## aqueous conversion of [Cd(C5H7O2)(OH)(H2O)2] (distorted trigonal bipyramidal, singlet, ligand bound by 2 carbonyl O) to [Cd(C5H7O2)(OH)] (trigonal planar, singlet, ligand bound by 2 carbonyl O), balanced by liquid water; ligand, in any protonation state: acetylacetonate
ωB97M-V/SMD//B3LYP-D4 with no outer waters results
remark: not checked against measurements
Gibbs energy change under standard-state conditions at 25 °C: 15.4 kJ/mol

## α-cristobalite SiO2(101) with a single-silanol density of 4.9 nm⁻², band of the O-H stretch of hydrogen-bonded OH bonded to Si (the lower in wavenumber of 2 such; one mode per cell) at the reacting site after the step O-SiMe3* + SiH(NMe2)3 → O-SiH(NMe2)2* + SiMe3(NMe2) (earlier: SiMe3(NMe2) binds at O-H and loses NMe2 as HNMe2), A_cell = 1.6 nm²
r2SCAN+rVV10 results
remark: the product may have lower forms
average bond length for the stretching mode: 1.014 Å
Cartesian IFC between the bonded atoms in the bond direction: 28.0 eV/Å²
dHB(H···N): 1.67 Å

## Cl diffusion along the Σ13 (431)[-111] symmetric tilt grain boundary in fcc Cu
GGA-PBEsol results
remark: the same calculation in r2SCAN missed its lab check; may depend on the cell's width
activation energy in the easiest direction minus the bulk value: -0.23 eV
activation enthalpy of s·δ·Dgb relative to volume diffusion, lowest-energy direction: -1.35 eV

## monoclinic ZrO2, Tc-on-Zr substitution (Tc_Zr), charge -1, spin 1, about C1 symmetry, nucleus: Zr with 7 O at 2.05 to 2.27 Å, 3.18 Å from the atom with the most spin
DD-PBE0 on HSE06 geometries results
spin density integrated over the atom's Voronoi cell: 0.002 electrons